Calculated properties

| formula | symmetry | system | functional | remark | result |
|---|---|---|---|---|---|
| HfO2 | Pca21 | Ti on Hf's site next to interstitial H, charge -3, spin 1, about C1 symmetry | PBEsol on HSE06 geometries | the electron may be partly the host's own | net spin on all the H atoms 0.03 electrons; net spin on all the Hf atoms 0.21 electrons; net spin on all the O atoms 0.28 electrons; net spin on all the Ti atoms 1.49 electrons |
| a-SiO2 with 4.1 F atoms/nm² | - | etch step (*O)3SiF + CF2(g) → (*O)2SiF-CF2-*O (CF2 inserting into the Si-O back bond), at a site with one Si that starts bonded to F at 1.56, O at 1.61, O at 1.62 and O at 1.64 Å, whose 1.62 Å bond breaks, 1.45 nm² cell | transition-state theory on rev-vdW-DF2//r2SCAN+rVV10 | r2SCAN+rVV10 missed its lab check on barriers; one patch of a glass that a learned potential made; one site of one small amorphous model; the surface is metastable, as it has a lower form | log10 of the rate of crossing the barrier in s⁻¹ (from the gas at 1 Torr, per free site, 25 °C) -5.0; log10 of the rate of crossing the barrier in s⁻¹ (from the gas at 1 Torr, per free site, 250 °C) -2.5; log10 of the rate of crossing the barrier in s⁻¹ (from the gas at 1 Torr, per free site, 600 °C) -1.0; log10 of the rate constant of crossing the barrier in s⁻¹ (from the adsorbed state, 25 °C) 1.5; log10 of the rate constant of crossing the barrier in s⁻¹ (from the adsorbed state, 250 °C) 5.5; log10 of the rate constant of crossing the barrier in s⁻¹ (from the adsorbed state, 600 °C) 7.7 |
| bare cubic TaN(100), distorted | - | Si atom (bonded to 2 H and 2 N, and to N of the surface) of intact adsorbed SiH2(NEt2)2, coverage 0.65 per nm² | RPBE ΔSCF on r2SCAN+rVV10 geometries | not checked against measurements; the thin slab distorts; the surface is metastable, as it has a lower form; the slab is probably too thin, so it may be 0.4 eV off | core-level Si 2p3/2 binding-energy shift (relative to Si bonded to 2 H and 2 N in gaseous SiH2(NEt2)2, after adding the adsorbate-free surface's work function) -0.73 eV |
| gallium aluminum arsenide Ga7AlAs8 | No. 216 | lithium in an interstitial position (Li_i), an ordered alloy | r2SCAN with HSE06 band edges + a hydrogenic model with r2SCAN's band mass | a lower state may be missing; spin-orbit coupling matters here, and is left out | transition level above valence band (+1/0) 1.48 eV; transition level below conduction band (+1/0) 0.01 eV |
| rhombohedral perovskite LaAlO3 | - | substitutional cobalt on the aluminum site (Co_Al), net spin 1 μB at charge +1 and 0 μB at charge 0 | HSE06 + one-dimensional multiphonon theory | other routes probably dominate; such values missed their lab check badly, and real capture can be far faster | direct multiphonon capture cross-section at 300 K (hole capture at charge 0) 1.8e-17 cm²; direct multiphonon capture cross-section at 150 K (hole capture at charge 0) 2.5e-17 cm²; direct multiphonon capture cross-section at 450 K (hole capture at charge 0) 1.4e-17 cm²; direct multiphonon capture coefficient at 300 K (hole capture at charge 0) 1.3e-10 cm³/s; activation energy of the capture cross-section near 300 K (hole capture at charge 0) -0.01 eV |
| BN | F-43m | C on B's site next to a vacancy of B, charge +1, spin 3/2, about Cs symmetry, nucleus: C with 4 N at 1.45 to 1.52 Å, part of the defect, 4.08 Å from the atom with the most spin | r2SCAN on HSE06 geometries | - | net spin on the atom (in its Voronoi cell) -0.007 electrons |
| unpassivated clean InN(10-10) surface | - | reaction GeH4(g) → GeH3* + H* (dissociative adsorption; GeH3 goes to the In atom and H to the N atom) at two bonded surface atoms (bare In and bare N), 1.61 nm² cell | HSE06-D3(BJ)//r2SCAN+rVV10 | r2SCAN+rVV10 missed its lab check on barriers; the saddle may be that of another motion | activation barrier (from an intermediate) 1.35 eV; transition-state energy (relative to the separated reactants) -0.37 eV; reverse barrier 2.42 eV |
| the aqueous cleavage of the Si-Ge bond of SiH3-GeH3 (a cluster model of SiGe) by water (helped by NH3) | - | 3 further explicit waters, etchant at 1 mol/L, direct path with no adduct | ωB97M-V/C-PCM//B3LYP-D4 | this method missed its lab check; the change with temperature is unreliable; ωB97M-V's barriers for Ge and SiGe are far above those from measured etch rates | log10 of the Eyring rate per bond in s⁻¹ (80 °C, 1 mol/L of etchant) 1.0 |
| 4H-SiC | P63mc | Al on Si's site next to Cl on C's site, 4H polytype, charge -1, spin 1/2, on the hexagonal site of C and the quasi-cubic site of Si, about C1 symmetry, nucleus: Al with 3 C at 1.92 to 1.93 Å and 1 Cl at 2.25 Å, part of the defect, 3.8 Å from the atom with the most spin | HSE06 | - | quadrupole coupling eQVzz/h of ²⁷Al 25.2 MHz; field-gradient asymmetry η 0.09; net spin on the atom (in its Voronoi cell) 0.000 electrons |
| SiCl2N(CH3)2 adsorbate on the Si/Ti-terminated Ti5Si3(0001) facet | - | - | r2SCAN+rVV10//rev-vdW-DF2 | the same calculation in rev-vdW-DF2 missed its lab check; run without spin, with rev-vdW-DF2's change with spin added; the program warned about an electronic state | formation energy (against CH4(g), NH3(g), SiH4(g), HCl(g) and H2(g)) -3.32 eV |
| the gas-phase ion-pair formation e⁻ + SiMe3(hfac) → SiMe2(hfac)⁺ + CH3⁻ + e⁻ | - | hfac: hexafluoroacetylacetonato | PBE0-D3(BJ)//ωB97X-D3(BJ) | not checked against measurements | thermochemical threshold energy at 0 K 8.55 eV |
| cubic ZnTe | - | chlorine-phosphorus pair (Cl_Te–P_Te), charge 0, Cs symmetry, local vibrational mode: the 7th highest of 9, mostly of atoms other than the defect's P and Cl, in a phonon gap | r2SCAN | - | share of the mode's kinetic energy (on a Zn 2.33 Å from the defect's P, the higher in share of 2 such) 0.20; share of the mode's kinetic energy (on a nearby Te, the higher in share of 2 such) 0.12; share of the mode's kinetic energy (on a nearby Te, the lower in share of 2 such) 0.07; share of the mode's kinetic energy (on a Zn 2.33 Å from the defect's P, the lower in share of 2 such) 0.05; share of the mode's kinetic energy (on a Zn 2.28 Å from the defect's P) 0.03; share of the mode's kinetic energy (on a Zn 2.62 Å from the defect's Cl) 0.03 |
| TiC | Fm-3m | interstitial Ar, another low site, Ar takes a site of C and pushes that atom out, Ar next to 6 Ti and 13 C, host C displaced off the lattice sites, 0.06 Å from the nearest ideal C site | RPBE on rescaled r2SCAN geometries | not checked against measurements; the lowest interstitial has a host atom off its site, which may take a high barrier to reach | relative energy (above r2SCAN's most stable site, which has Ar next to 6 Ti and 4 C, host C displaced off the lattice sites; without zero-point energy) 0.17 eV |
| hexagonal GaN | - | substitutional lead on the gallium site (Pb_Ga), charge -1, atom: Pb with 4 N at 2.33 to 2.41 Å, part of the defect | r2SCAN ΔSCF | such values missed their lab check, which had only other elements; the frozen core may make Pb's shifts too large | core-level Pb 4f binding-energy shift (relative to Pb on Ga's site at charge +1) -2.15 eV; initial-state part of the Pb 4f shift (relative to Pb on Ga's site at charge +1) -2.11 eV; final-state (screening) part of the Pb 4f shift (relative to Pb on Ga's site at charge +1) -0.04 eV |
| adsorbate-free α-MoO3(010) | - | recoil ejection of O from the surface, kick along the outward normal to the O atom, which has 2 O-Mo bonds to the surface and lies 1.95 Å below the highest atom, 1.29 nm² cell at 0 K, one trajectory after a recoil of 10.34 eV | r2SCAN molecular dynamics | - | magnetic moment within the O's atomic spheres (at 4.88 fs) 0.00 μB; magnetic moment within the O's atomic spheres (at 10.13 fs) 0.00 μB; magnetic moment within the O's atomic spheres (at 15.29 fs) 0.00 μB; magnetic moment within the O's atomic spheres (at 22.89 fs) 0.85 μB; magnetic moment within the O's atomic spheres (at 32.34 fs) 1.17 μB; magnetic moment within the O's atomic spheres (at 44.76 fs) 1.34 μB |
| surface reaction NH3_ad → NH2_ad + H_ad on Si-terminated TaSi2(10-12) in the presence of 7.9 coadsorbed N per nm² | - | 1.53 nm² cell | harmonic transition-state theory on r2SCAN+rVV10//rev-vdW-DF2 | the same calculation in rev-vdW-DF2 missed its lab check on clean surfaces' barriers; the barrier may be too high, as the path starts above the reactants' lowest state; the surface itself rearranges; the layer rearranges into a higher form than its reference, and a lower one may exist; the search may have missed a lower arrangement of the layer; may include a further rebuilding of the surface; any barrier to entering the layer is left out | log10 of the reaction probability per collision from the gas (300 °C, if the layer doesn't block it) -0.3 |
| polar Pca2₁ phase of Hf0.5Zr0.5O2 with 3.12 cat.% Be and compensating vacancies on 1.56% of O sites | - | (111) film at -2% biaxial strain, one quasi-random Zr16Hf15BeO63 cell, uniform polarization reversal with oxygen crossing the cation planes, through Pbcm | r2SCAN+rVV10 | - | volume per cation site (at the transition state) 32.31 Å³; calculated band gap (at the transition state) 4.04 eV |
| dissociation of adsorbed CH3CH2I into adsorbed CH3CHI and H on CO-precovered Ir(111) (7.8 CO per nm²) | - | 1.03 nm² cell | harmonic transition-state theory on RPBE//rev-vdW-DF2 | the barrier may be too high, as the path starts above the reactants' lowest state; the layer rearranges into a higher form than its reference, and a lower one may exist | log10 of the reaction probability per collision from the gas (300 °C, if the layer doesn't block it) -27.8 |
| nitrogen-doped polar orthorhombic ZrO2 (space group Pca2_1), N on 3.12% of anion sites, compensating V_O on 1.56% of O sites | - | clamped to the polar phase's (001) plane at +2% biaxial strain, in its own lowest orientation, Zr32O61N2 cell | r2SCAN+rVV10 | not checked against measurements | energy relative to the polar Pca21 film -15.1 meV per formula unit |
| alpha-Al2O3 | No. 167 | tungsten in an interstitial position (W_i), net spin 1 μB at charge +5 and 0 μB at charge +4 | HISS | one charge is never the lowest (negative U); the same atoms are lower as another defect; it has rearranged away from the named sites; a lower electronic state was found; an unsure charge correction; such values missed their lab check | relaxation energy (charge +5, from the geometry of charge +4) 2.06 eV; relaxation energy (charge +4, from the geometry of charge +5) 1.66 eV |
| YAG (Y3Al5O12) | - | substitutional phosphorus on the yttrium site (P_Y) | HSE06 | - | lowest stable charge -2 e |
| amorphous indium-zinc oxide (2:1 In:Zn) | - | In atom (bonded to 6 O at 2.09 to 2.37 Å), defect-free, quenched sample 3 | r2SCAN with semicore states | such values missed their lab check, which had only other elements; a learned potential made the glass | quadrupole coupling C_Q of ¹¹⁵In -239 MHz |
| Mo((CH3)3CN)2(N(CH3)2)2* dissociating to Mo((CH3)3CN)(N(CH3)2)2* + (CH3)3CN* on Mo(321) with θ(B) = 16.2 nm⁻² | - | 1.67 nm² cell | harmonic transition-state theory on optB88-vdW//rev-vdW-DF2 | the same calculation in rev-vdW-DF2 missed its lab check on clean surfaces' barriers; the barrier may be far too high, as the path may not begin at the reactant's lowest pose; the surface itself rearranges; only an estimate, as no saddle converged; may be too fast, as any rise to the separated fragments isn't counted | log10 of the reaction probability per collision from the gas (300 °C) 0.0 |
| rhombohedral YOF | - | nickel in an interstitial position (Ni_i) | HSE06 | a lower state may be missing; less sure for a partly filled d or f shell; a charge may not be stable; the carriers may be the host's own; the host's gap may be too narrow; this method missed its lab check | transition level above valence band (+4/+3) 0.18 eV; transition level below conduction band (+4/+3) 6.46 eV |